{"formula": "O vacancy in the vicinity of the a-InGa3Zn2O8/a-HfO2 interface", "case": "2.5 Å into the amorphous InGa3Zn2O8 from interface 1, at a site bonded to 2 Ga + 1 In", "xc": "r2SCAN", "remark": "one site in one model; shallow levels aren't counted; includes a wider rearrangement of the stack; a lower structure may be missing", "charge state stable throughout the band gap of amorphous InGa3Zn2O8 [e]": 2}